- calcium aluminum sulfide (CaAl2S4) in R-3m, (0001) slab: r²SCAN+rVV10 surface energy σ 0.12 J m⁻²
- DyTiFe5Co6 intermetallic in Imm2, (010) slab: DFT-r2SCAN surface energy σ 2.29 J m⁻²
- NbVCr in Imma, (112) surface: DFT-r2SCAN surface energy σ 2.85 J m⁻²
- Na4Sn2Bi5 intermetallic in P2/m, (100) slab: r²SCAN+rVV10 (remark: perhaps lowered by a distortion) surface energy σ 0.25 J m⁻²
- radium scandium fluoride (RaSc2F8) in C2/m, (021) slab: DFT-r2SCAN (remark: perhaps lowered by a distortion) surface energy σ 0.31 J m⁻²
- yttrium tantalum nitride (YTa3N6) in P2_1/m, (10-3) slab: DFT-r2SCAN surface energy σ 1.12 J m⁻²
- lanthanum nickel osmium oxide (La2NiOsO6) in P2_1/c, (010) slab: DFT-r2SCAN surface energy σ 1.27 J m⁻²
- AsSe2 in C2, (11-2) slab: DFT-r2SCAN (remark: may be polar) surface energy σ 0.27 J m⁻²